First-principles data

Compound; Theory; Remark; z(Sb) − z(top atoms of clean surface) [Å]; Shift of Sb from its lattice site [Å]; Nearest Sb–Ni separation [Å]; Nearest Sb–Al separation [Å]; Sb Bader charge [e]; Maximum host-atom displacement [Å]
Sb in place of one Al atom in the top plane of the Al-terminated NiAl(100) surface; rev-vdW-DF2; "run without spin, though it may be magnetic; metastable, as the impurity lies lower away from the site"; 0.52; 0.52; 2.74; 2.99; -0.19; 0.07